We ran r2SCAN+U on ZnNiP2O7 (space group P-1, #2) and found that its F_vib including zero-point energy at 50 K is 91 meV atom⁻¹, its F_vib including zero-point energy at 100 K is 90 meV atom⁻¹, its F_vib including zero-point energy at 200 K is 83 meV atom⁻¹, its F_vib including zero-point energy at 298 K is 70 meV atom⁻¹, its F_vib including zero-point energy at 600 K is -2 meV atom⁻¹ and its F_vib including zero-point energy at 1000 K is -150 meV atom⁻¹. We ran r2SCAN+U on SrMgNi(PO4)2 (space group P-1) and found that its F_vib including zero-point energy at 50 K is 87 meV atom⁻¹, its F_vib including zero-point energy at 100 K is 85 meV atom⁻¹, its F_vib including zero-point energy at 200 K is 78 meV atom⁻¹, its F_vib including zero-point energy at 298 K is 63 meV atom⁻¹, its F_vib including zero-point energy at 600 K is -12 meV atom⁻¹ and its F_vib including zero-point energy at 1000 K is -164 meV atom⁻¹. We ran DFT (r2SCAN) on monoclinic BaCO3 (space group P2_1/m, #11) and found that its F_vib including zero-point energy at 50 K is 93 meV atom⁻¹, its F_vib including zero-point energy at 100 K is 90 meV atom⁻¹, its F_vib including zero-point energy at 200 K is 77 meV atom⁻¹, its F_vib including zero-point energy at 298 K is 57 meV atom⁻¹, its F_vib including zero-point energy at 600 K is -36 meV atom⁻¹ and its F_vib including zero-point energy at 1000 K is -209 meV atom⁻¹. We ran DFT (r2SCAN) on EuHgSn (space group P6_3mc, #186) and found that its F_vib including zero-point energy at 50 K is 14 meV atom⁻¹, its F_vib including zero-point energy at 100 K is 4 meV atom⁻¹, its F_vib including zero-point energy at 200 K is -30 meV atom⁻¹, its F_vib including zero-point energy at 298 K is -77 meV atom⁻¹, its F_vib including zero-point energy at 600 K is -263 meV atom⁻¹ and its F_vib including zero-point energy at 1000 K is -571 meV atom⁻¹. We ran r2SCAN+rVV10 on RbCdBr3 (space group Pnma, #62) and found that its F_vib including zero-point energy at 50 K is 15 meV atom⁻¹, its F_vib including zero-point energy at 100 K is 7 meV atom⁻¹, its F_vib including zero-point energy at 200 K is -26 meV atom⁻¹, its F_vib including zero-point energy at 298 K is -70 meV atom⁻¹, its F_vib including zero-point energy at 600 K is -250 meV atom⁻¹ and its F_vib including zero-point energy at 1000 K is -550 meV atom⁻¹. We ran DFT (r2SCAN) on Gd3SbO7 (space group Cmcm, #63) and found that its F_vib including zero-point energy at 50 K is 60 meV atom⁻¹, its F_vib including zero-point energy at 100 K is 58 meV atom⁻¹, its F_vib including zero-point energy at 200 K is 47 meV atom⁻¹, its F_vib including zero-point energy at 298 K is 28 meV atom⁻¹, its F_vib including zero-point energy at 600 K is -68 meV atom⁻¹ and its F_vib including zero-point energy at 1000 K is -251 meV atom⁻¹. When CaSe2 (space group I4/mcm, #140) is calculated with DFT (r2SCAN), the F_vib including zero-point energy at 50 K is 26 meV atom⁻¹, the F_vib including zero-point energy at 100 K is 21 meV atom⁻¹, the F_vib including zero-point energy at 200 K is -1 meV atom⁻¹, the F_vib including zero-point energy at 298 K is -34 meV atom⁻¹, the F_vib including zero-point energy at 600 K is -180 meV atom⁻¹ and the F_vib including zero-point energy at 1000 K is -432 meV atom⁻¹. When AgAlSiSe4 (space group I-4, #82) is calculated with r2SCAN+rVV10, the F_vib including zero-point energy at 50 K is 35 meV atom⁻¹, the F_vib including zero-point energy at 100 K is 30 meV atom⁻¹, the F_vib including zero-point energy at 200 K is 9 meV atom⁻¹, the F_vib including zero-point energy at 298 K is -21 meV atom⁻¹, the F_vib including zero-point energy at 600 K is -158 meV atom⁻¹ and the F_vib including zero-point energy at 1000 K is -397 meV atom⁻¹. When Mg2SiO4 (space group P-3m1, #164) is calculated with DFT (r2SCAN), the F_vib including zero-point energy at 50 K is 87 meV atom⁻¹, the F_vib including zero-point energy at 100 K is 87 meV atom⁻¹, the F_vib including zero-point energy at 200 K is 82 meV atom⁻¹, the F_vib including zero-point energy at 298 K is 71 meV atom⁻¹, the F_vib including zero-point energy at 600 K is 6 meV atom⁻¹ and the F_vib including zero-point energy at 1000 K is -132 meV atom⁻¹. When YAgW2O8 (space group C2/m, #12) is calculated with DFT (r2SCAN), the F_vib including zero-point energy at 50 K is 67 meV atom⁻¹, the F_vib including zero-point energy at 100 K is 64 meV atom⁻¹, the F_vib including zero-point energy at 200 K is 52 meV atom⁻¹, the F_vib including zero-point energy at 298 K is 33 meV atom⁻¹, the F_vib including zero-point energy at 600 K is -62 meV atom⁻¹ and the F_vib including zero-point energy at 1000 K is -243 meV atom⁻¹. We ran DFT (r2SCAN) on Ti2CN (space group P4/mmm, #123) and found that its F_vib including zero-point energy at 50 K is 79 meV atom⁻¹, its F_vib including zero-point energy at 100 K is 78 meV atom⁻¹, its F_vib including zero-point energy at 200 K is 74 meV atom⁻¹, its F_vib including zero-point energy at 298 K is 63 meV atom⁻¹, its F_vib including zero-point energy at 600 K is -4 meV atom⁻¹ and its F_vib including zero-point energy at 1000 K is -147 meV atom⁻¹. We ran r2SCAN+rVV10 on PbHfS3 (space group Pnma, #62) and found that its F_vib including zero-point energy at 50 K is 32 meV atom⁻¹, its F_vib including zero-point energy at 100 K is 27 meV atom⁻¹, its F_vib including zero-point energy at 200 K is 6 meV atom⁻¹, its F_vib including zero-point energy at 298 K is -26 meV atom⁻¹, its F_vib including zero-point energy at 600 K is -165 meV atom⁻¹ and its F_vib including zero-point energy at 1000 K is -409 meV atom⁻¹. We ran DFT (r2SCAN) on Ti5Si4 (space group Pnma, #62) and found that its F_vib including zero-point energy at 50 K is 52 meV atom⁻¹, its F_vib including zero-point energy at 100 K is 51 meV atom⁻¹, its F_vib including zero-point energy at 200 K is 42 meV atom⁻¹, its F_vib including zero-point energy at 298 K is 24 meV atom⁻¹, its F_vib including zero-point energy at 600 K is -69 meV atom⁻¹ and its F_vib including zero-point energy at 1000 K is -250 meV atom⁻¹. When Cs3Nb2Br9 (space group P63/mmc) is calculated with r2SCAN+rVV10, the F_vib including zero-point energy at 50 K is 18 meV atom⁻¹, the F_vib including zero-point energy at 100 K is 10 meV atom⁻¹, the F_vib including zero-point energy at 200 K is -22 meV atom⁻¹, the F_vib including zero-point energy at 298 K is -64 meV atom⁻¹, the F_vib including zero-point energy at 600 K is -240 meV atom⁻¹ and the F_vib including zero-point energy at 1000 K is -533 meV atom⁻¹. When quadruple perovskite NdCu3Fe4O12 is calculated with r2SCAN+U, the F_vib including zero-point energy at 50 K is 67 meV atom⁻¹, the F_vib including zero-point energy at 100 K is 66 meV atom⁻¹, the F_vib including zero-point energy at 200 K is 59 meV atom⁻¹, the F_vib including zero-point energy at 298 K is 45 meV atom⁻¹, the F_vib including zero-point energy at 600 K is -36 meV atom⁻¹ and the F_vib including zero-point energy at 1000 K is -198 meV atom⁻¹. When Fe4TeSe3 (space group Amm2, #38) is calculated with r2SCAN+rVV10, the F_vib including zero-point energy at 50 K is 30 meV atom⁻¹, the F_vib including zero-point energy at 100 K is 25 meV atom⁻¹, the F_vib including zero-point energy at 200 K is 5 meV atom⁻¹, the F_vib including zero-point energy at 298 K is -27 meV atom⁻¹, the F_vib including zero-point energy at 600 K is -166 meV atom⁻¹ and the F_vib including zero-point energy at 1000 K is -409 meV atom⁻¹.